Simulation summary

Crystal; Symmetry; Case; Theory; Remark; Result
NV; P-6m2, no. 187; migration of the F interstitial, kick-out of N by F en route, slow direction, weak anisotropy; r2SCAN + harmonic transition-state theory; "not checked against measurements; a lower path may have been missed; most of the impurity would be trapped at vacancies, so a measured diffusivity would be lower"; "log10 diffusivity (m²/s, T = 100 °C) -60.0; log10 diffusivity (m²/s, T = 400 °C) -35.8; log10 diffusivity (m²/s, T = 800 °C) -24.5; Arrhenius activation energy E_a of diffusion at 400 °C 4.04 eV; log10 of the diffusion pre-exponential factor D_0 (m²/s) at 400 °C -5.5"
Al3Pd2; P-3m1, no. 164; (10-10) surface, D513 structure, 18.2 Å slab, relaxed in the 1×1 cell, cut between atomic planes 1.22 Å apart, with Al outermost on one side and Pd and Al on the other, on the side cut with Al outermost, for the Pd atom 2.35 Å below the outermost atom; r2SCAN; -; "outward displacement from the ideal bulk position 0.01 Å; in-plane displacement from the bulk position 0.03 Å; QTAIM atomic charge -2.56 e; shortest palladium-aluminum distance 2.513 Å"
HfO4Zr; Pc, no. 7; F dopant on an O site complexed with a La dopant on a Hf site, polar orthorhombic phase, Hf and Zr in alternate (001) planes, charge +1, spin 1/2, on the O site with 1 Hf and 2 Zr at a mean 2.11 Å, about C1 symmetry, nucleus: Zr with 7 O at 2.02 to 2.29 Å, 4.02 Å from the atom with the most spin; HSE06; a lower, rearranged state exists; "quadrupolar coupling constant of ⁹¹Zr 24.2 MHz; EFG asymmetry parameter η 0.42; ∫(ρ↑ − ρ↓) dV over the atom's Voronoi cell 0.008 electrons; s-projected spin magnetization within the atom's PAW sphere 0.002 electrons; net p-electron spin within the atom's projector augmented-wave sphere 0.003 electrons; d contribution to the site's PAW-sphere spin magnetisation 0.002 electrons"
a-In–Ga–Zn–O with cation ratio In:Ga:Zn = 10:1:1; -; "O atom (bonded to 4 In; 3.88 Å from the defect) at an O vacancy (charge +2; the missing O was bonded to 3 In and 1 Ga; nearest metals Ga at 2.2 Å, In at 2.3 Å, In at 2.8 Å and Ga at 3.9 Å)"; r2SCAN; "such values missed their lab check; a learned potential made the glass; includes a lasting rearrangement of the glass"; "¹⁷O quadrupole coupling C_Q (eQV_zz/h) 2.98 MHz; EFG asymmetry parameter η 0.52"
WCl5 adsorbed on bare GaAs(110); -; coverage 0.74 per nm², intact; r2SCAN+rVV10 in VASP; this method missed its lab check; binding energy to the surface (negative if bound) -1.75 eV
hydroxylated monoclinic HfO2(001), with 7.6 bridging OH per nm²; -; "C atom (in C8H24N4Ta; bonded to 3 H and N; one of 8 alike) of the adsorbed product of the step O-H* + Ta(NMe2)5 → O-Ta(NMe2)4* + HNMe2, coverage 0.95 per nm²"; r2SCAN on r2SCAN+rVV10 geometries; the product may have lower forms; "Bader effective charge of carbon in the ground state 0.41 e; Bader charge on core-ionised C, counting the hole's positive charge -0.74 e; Bader electrons gained by the adsorbate upon core-hole creation (overestimates the charge transfer) 0.22; range of initial-state C 1s core-level shifts among like atoms (max − min) 0.35 eV"
HCOOH* dissociation to COOH* and H* on the Ir(111) surface with 1.9 preadsorbed EtCp ligands per nm²; -; slab area 1.61 × 10⁻¹⁴ cm² per cell; harmonic transition-state theory on r2SCAN+rVV10//rev-vdW-DF2; "the same calculation in rev-vdW-DF2 missed its lab check on clean surfaces' barriers; any barrier to entering the layer is left out"; log10 of the reactive sticking coefficient at 300 °C, neglecting site blocking by the layer -1.8
free-standing (01-11) film of hexagonal La2O3, space group P-3m1, 6 cation layers thick; -; 1 exchanges of one O for 2 Cl on each face per 55 Å² cell, 2×1 supercell, hkl referred to 3.9 × 3.9 × 6.1 Å; r2SCAN+rVV10; "the same calculation in HSE06 missed its lab check; the k-mesh can miss a band edge"; mean bulk-based ionization potential (IP) of the top and bottom surfaces 7.40 eV
reaction Ru(C2H5)Cp(CO)2* + O* → Ru(CH3CH)Cp(CO)2* + OH* on Ru(0001) precovered with 7.5 O per nm²; -; slab area 1.59 × 10⁻¹⁴ cm² per cell; RPBE//rev-vdW-DF2; an adsorbed state may be short-lived; activation energy relative to the separately adsorbed reactants 1.92 eV
RhSi; Pnma; interstitial Cd; PBEsol on r2SCAN geometries; "not checked against measurements; it pushes an atom of Rh off its site"; heat of solution of Cd from bulk cadmium 4.23 eV
Cr at the (530)[001] Σ17 symmetric tilt GB in bcc Mo; -; solute at its minimum-energy site, area per solute 0.87 nm²; r2SCAN; -; "shortest Cr-Mo distance from the solute 2.36 Å; net Bader charge of the Cr solute 0.15 e; Hirshfeld magnetic moment of the chromium solute 0.00 Bohr magnetons; Voronoi volume V_V of solute Cr 14.6 Å3"
Zr adatom on a free-standing GaS monolayer containing a single top-layer S vacancy; -; -; HSE06+rVV10 on r2SCAN+rVV10 geometries; "not checked against measurements; may not be converged; a trap on the path costs more to leave; from below, a trap on the path costs more to leave; leaving the opening costs more"; "top-to-bottom penetration barrier (E_b) from the as-landed adsorbed state 1.41 eV; activation energy for passing through the sheet from below, starting from the landing site 0.20 eV"
gas-phase dissociation PdH(hfac)⁺ (rearranged) → PdH⁺ + hfac; -; hfac: hexafluoroacetylacetonato; ωB97M-V//ωB97X-D3(BJ); not checked against measurements; 0 K dissociation energy 3.88 eV
CN4Si2; Aea2, no. 41; interstitial Pd; DD-RSH-CAM; -; "nearest-neighbour Pd–N distance, charge state +2 2.06 Å; nearest-neighbour Pd–N distance, charge state +1 2.25 Å; nearest-neighbour Pd–N distance, charge state 0 2.08 Å; nearest-neighbour Pd–C distance, charge state -1 2.03 Å; nearest-neighbour Pd–C distance, charge state -2 2.03 Å; nearest-neighbour Pd–C distance, charge state -3 1.98 Å"
the aqueous cleavage of the Si-O bond of Si(OH)3-OSi(CH3)3 (a cluster model of a silylated oxide or low-k film) by HF2⁻; -; 3 further explicit waters, etchant at 1 mol/L, associative path; r2SCAN-D4/SMD//B3LYP-D4; this method missed its lab check; "Gibbs free energy of activation ΔG‡ at 25 °C for the greatest climb from the reactants or any previously reached minimum 86.5 kJ/mol; log10 of the Eyring rate constant per bond (s⁻¹) at 25 °C and 1 M etchant -2.4"
the aqueous oxidation of the Si-Si bond of SiH3-SiH3 (a cluster model of silicon) by HO2⁻; -; 2 further explicit waters, etchant at 1 mol/L, multistep oxidation; ωB97M-V/SMD//B3LYP-D4; this method missed its lab check; "relative electronic energy of the pre-reactive complex (separated reactants set to zero) -22.2 kJ/mol; E_el(TS1, Si-O formation) − E_el(separated reactants) -24.4 kJ/mol; bond-intact intermediate electronic energy relative to separated reactants -38.7 kJ/mol; electronic energy of the second transition state relative to the separated reactants (Si-O forms, Si-Si breaks and O-O breaks) 1.0 kJ/mol; ΔE_el(separated reactants → product complex) -553.9 kJ/mol"